crystal  symmetry  method  energy of mixing from KBiF6 and KSbF6 in the P42/mcm structure [meV/atom]
BiK$_{2}$SbF$_{12}$  Cmmm, no. 65  PBE  0.392